Q: What does r²SCAN give for a Ga atom (bonded to 4 O at 1.83 to 1.98 Å) in amorphous InGaZnO4 cooled from the melt at 3 K/ps (defect-free, quenched sample 3) (remark: such values missed their lab check; a learned potential made the glass)?
A: The NQCC C_Q for Ga-71 is 22.1 MHz and the EFG asymmetry parameter η is 0.40.

Q: What does HSE06 on r2SCAN geometries give for a Ga atom (bonded to 4 O at 1.81 to 1.84 Å) in amorphous ternary oxide containing gallium and zinc in a mole ratio of 5 to 1 (defect-free, quenched sample 1) (remark: such values missed their lab check; a learned potential made the glass)?
A: The NQCC C_Q for Ga-71 is -8.4 MHz.

Task: estimate the r²SCAN result for a Ga atom (bonded to 4 O at 1.78 to 1.90 Å) in a-In–Ga–Zn–O with cation ratio In:Ga:Zn = 3:2:1 (defect-free, quenched sample 2) (remark: such values missed their lab check; a learned potential made the glass).
Answer: NQCC C_Q for Ga-71 -22.4 MHz and EFG asymmetry parameter η 0.25

Q: What does LAK on r2SCAN geometries give for a Ga atom (bonded to 4 O at 1.82 to 1.89 Å) in a-In–Ga–Zn–O with cation ratio In:Ga:Zn = 2:2:1 (defect-free, quenched sample 5) (remark: such values missed their lab check; a learned potential made the glass)?
A: The NQCC C_Q for Ga-71 is 15.3 MHz.

Q: What does LAK on r2SCAN geometries give for a Ga atom (bonded to 5 O; 3.97 Å from the defect) at an O vacancy holding one H (charge -1; as H on metal; the missing O was bonded to 3 In and 1 Zn; nearest metals Ga at 1.6 Å, In at 1.7 Å, In at 2.4 Å, Zn at 3.0 Å and In at 3.6 Å) in a-In–Ga–Zn–O with cation ratio In:Ga:Zn = 2:1:1 (remark: such values missed their lab check; a learned potential made the glass; metals trap two of the electrons, and in HSE06 such forms are almost never as stable as charge +1; the sign means little, as η is near 1)?
A: The NQCC C_Q for Ga-71 is -9.5 MHz.

Task: estimate the HSE06 on r2SCAN geometries result for a Ga atom (bonded to 4 O; 3.97 Å from the defect) at interstitial H (charge +1; as a hydroxyl; nearest metals Zn at 2.5 Å, Zn at 2.5 Å, Zn at 2.5 Å, In at 2.6 Å and Zn at 3.1 Å) in amorphous In-Ga-Zn oxide (In:Ga:Zn = 1:3:6) (remark: such values missed their lab check; a learned potential made the glass; the sign means little, as η is near 1).
Answer: NQCC C_Q for Ga-71 -17.2 MHz

Task: estimate the HSE06 on r2SCAN geometries result for a Ga atom (neighbours O at 1.81, 1.82, 1.87 and 1.91 Å; nearest metal Zn at 3.08 Å; 2.39 Å from the defect) at interstitial H (charge +1; as a hydroxyl; nearest metals Ga at 2.4 Å, Zn at 2.5 Å, Ga at 2.9 Å, In at 3.0 Å and In at 3.0 Å) in a-In–Ga–Zn–O with cation ratio In:Ga:Zn = 1:3:2 (remark: such values missed their lab check; a learned potential made the glass).
Answer: NQCC C_Q for Ga-71 16.7 MHz and EFG asymmetry parameter η 0.83

Q: What does r²SCAN give for a Ga atom (bonded to 4 O; 3.21 Å from the defect) at an O vacancy (charge +2; the missing O was bonded to 4 Ga; nearest metals Ga at 1.9 Å, Ga at 2.1 Å, Ga at 2.4 Å, Ga at 2.6 Å and Ga at 3.1 Å) in amorphous Ga2O3 (remark: such values missed their lab check; a learned potential made the glass)?
A: The NQCC C_Q for Ga-71 is 12.8 MHz and the EFG asymmetry parameter η is 0.75.

Q: What does r²SCAN give for a Ga atom (bonded to 6 O; 3.76 Å from the defect) at an O vacancy (charge 0; the missing O was bonded to 4 In; nearest metals In at 1.7 Å, In at 2.1 Å, In at 2.5 Å, In at 2.6 Å and Ga at 3.8 Å) in amorphous In-Ga oxide (In:Ga = 1:1) (remark: such values missed their lab check; a learned potential made the glass; includes a lasting rearrangement of the glass)?
A: The NQCC C_Q for Ga-71 is 14.9 MHz and the EFG asymmetry parameter η is 0.03.

Q: What does HSE06 on r2SCAN geometries give for a Ga atom (bonded to 5 O; to 4 O without the defect; 3.73 Å from the defect) at an O vacancy (charge 0; the missing O was bonded to 3 In and 1 Ga; nearest metals Ga at 1.5 Å, In at 1.8 Å, In at 2.4 Å, In at 3.3 Å and Ga at 3.3 Å) in amorphous In-Ga oxide (In:Ga = 3:1) (remark: such values missed their lab check; a learned potential made the glass)?
A: The NQCC C_Q for Ga-71 is -22.2 MHz.

Task: estimate the LAK on r2SCAN geometries result for a Ga atom (bonded to 4 O; 3.50 Å from the defect) at an O vacancy holding one H (charge -1; as H on metal; the missing O was bonded to 4 In; nearest metals In at 1.9 Å, In at 2.0 Å, In at 2.3 Å, In at 2.3 Å and Ga at 3.5 Å) in a-In–Ga–Zn–O with cation ratio In:Ga:Zn = 3:1:2 (remark: such values missed their lab check; a learned potential made the glass; metals trap two of the electrons, and in HSE06 such forms are almost never as stable as charge +1).
Answer: NQCC C_Q for Ga-71 11.9 MHz

Q: What does HSE06 on r2SCAN geometries give for a Ga atom (bonded to 4 O at 1.81 to 1.88 Å) (the higher in coupling of 2 such) in amorphous ternary oxide containing indium and gallium in a mole ratio of 1 to 5 (defect-free, quenched sample 2) (remark: such values missed their lab check; a learned potential made the glass)?
A: The NQCC C_Q for Ga-71 is -13.6 MHz.

Q: What does LAK on r2SCAN geometries give for a Ga atom (bonded to 5 O; 3.35 Å from the defect) at an O vacancy (charge +2; the missing O was bonded to 1 In and 2 Ga; nearest metals Ga at 1.7 Å, Ga at 2.1 Å, In at 2.8 Å, Zn at 3.0 Å and Ga at 3.4 Å) in a-In–Ga–Zn–O with cation ratio In:Ga:Zn = 1:4:1 (remark: such values missed their lab check; a learned potential made the glass)?
A: The NQCC C_Q for Ga-71 is -9.4 MHz.

Task: estimate the HSE06 on r2SCAN geometries result for a Ga atom (bonded to 5 O; 3.98 Å from the defect) at an O vacancy holding two H (charge +2; as one H on metal and a hydroxyl; the missing O was bonded to 2 In, 1 Ga and 1 Zn; nearest metals Zn at 2.0 Å, Ga at 2.1 Å, In at 2.5 Å, In at 2.9 Å and Ga at 3.2 Å) in a-In–Ga–Zn–O with cation ratio In:Ga:Zn = 1:2:1 (remark: such values missed their lab check; a learned potential made the glass).
Answer: NQCC C_Q for Ga-71 15.2 MHz

Q: What does HSE06 on r2SCAN geometries give for a Ga atom (bonded to 4 O; 2.67 Å from the defect) at interstitial H (charge +1; as a hydroxyl; nearest metals Zn at 2.5 Å, In at 2.6 Å, Ga at 2.7 Å, In at 2.8 Å and Zn at 2.9 Å) in a-In–Ga–Zn–O with cation ratio In:Ga:Zn = 1:1:4 (remark: such values missed their lab check; a learned potential made the glass)?
A: The NQCC C_Q for Ga-71 is -20.5 MHz.

Q: What does LAK on r2SCAN geometries give for a Ga atom (bonded to 4 O; 2.94 Å from the defect) at an O vacancy holding one H (charge -1; as H on metal; the missing O was bonded to 4 Ga; nearest metals Ga at 1.7 Å, Ga at 2.0 Å, Ga at 2.2 Å, Ga at 2.2 Å and Ga at 3.3 Å) in amorphous ternary oxide containing indium and gallium in a mole ratio of 1 to 2 (remark: such values missed their lab check; a learned potential made the glass; it may ionize in a larger cell; metals trap two of the electrons, and in HSE06 such forms are almost never as stable as charge +1)?
A: The NQCC C_Q for Ga-71 is 7.4 MHz.

Task: estimate the r²SCAN result for a Ga atom (neighbours O at 1.89, 1.96, 1.98 and 2.08 Å; H at 1.63 Å; nearest metal Ga at 2.96 Å; 1.63 Å from the defect) at an O vacancy holding one H (charge -1; as H on metal; the missing O was bonded to 1 Ga and 3 Zn; nearest metals Zn at 1.5 Å, Zn at 1.6 Å, Zn at 1.8 Å, Zn at 2.0 Å and Zn at 3.3 Å) in amorphous ternary oxide containing gallium and zinc in a mole ratio of 1 to 2 (remark: such values missed their lab check; a learned potential made the glass; metals trap two of the electrons, and in HSE06 such forms are almost never as stable as charge +1).
Answer: NQCC C_Q for Ga-71 -25.6 MHz and EFG asymmetry parameter η 0.62

Q: What does r²SCAN give for a Ga atom (bonded to 4 O; 3.73 Å from the defect) at interstitial H (charge -1; as a hydroxyl; nearest metals Ga at 2.4 Å, Zn at 2.5 Å, Zn at 2.5 Å, Zn at 2.6 Å and Zn at 3.0 Å) in amorphous ternary oxide containing gallium and zinc in a mole ratio of 1 to 5 (remark: such values missed their lab check; a learned potential made the glass; it may ionize in a larger cell; metals trap two of the electrons, and in HSE06 such forms are almost never as stable as charge +1; includes a lasting rearrangement of the glass)?
A: The NQCC C_Q for Ga-71 is -19.2 MHz and the EFG asymmetry parameter η is 0.51.

Q: What does r²SCAN give for a Ga atom (bonded to 4 O at 1.84 to 1.91 Å) in a-In–Ga–Zn–O with cation ratio In:Ga:Zn = 1:1:2 (defect-free, quenched sample 3) (remark: such values missed their lab check; a learned potential made the glass; the sign means little, as η is near 1)?
A: The NQCC C_Q for Ga-71 is -11.4 MHz and the EFG asymmetry parameter η is 0.97.

Task: estimate the r²SCAN result for a Ga atom (bonded to 4 O; 3.01 Å from the defect) at interstitial H (charge +1; as a hydroxyl; nearest metals In at 2.6 Å, In at 2.7 Å, In at 2.8 Å, Ga at 3.0 Å and In at 3.2 Å) in a-In–Ga–Zn–O with cation ratio In:Ga:Zn = 10:1:1 (remark: such values missed their lab check; a learned potential made the glass).
Answer: NQCC C_Q for Ga-71 15.9 MHz and EFG asymmetry parameter η 0.81

Q: What does HSE06 on r2SCAN geometries give for a Ga atom (bonded to 6 O; 2.44 Å from the defect) at interstitial H (charge +1; as a hydroxyl; nearest metals Ga at 2.4 Å, In at 2.6 Å, In at 2.6 Å, In at 2.9 Å and Ga at 3.2 Å) in a-In–Ga–Zn–O with cation ratio In:Ga:Zn = 4:1:1 (remark: such values missed their lab check; a learned potential made the glass)?
A: The NQCC C_Q for Ga-71 is 5.3 MHz.